BaSrIr2 (Pmc21) by optB88-vdW (remark: doubtful: it includes the strain energy of another functional's geometry) -> ΔE_mix vs. Pnma BaIr and Pnma SrIr 7.333 meV/atom